When interstitial H in galaxite (MnAl2O4) is calculated with r²SCAN+U, the ΔV_rel(H_i) is 1.1 Å3 and the change in total magnetic moment of the cell on adding one H atom is 1 μB.

We ran r²SCAN+rVV10 on interstitial H in B2AsP (Pna21) and found that its ΔV_rel(H_i) is 8.3 Å3 and its change in total magnetic moment of the cell on adding one H atom is 0.99 μB.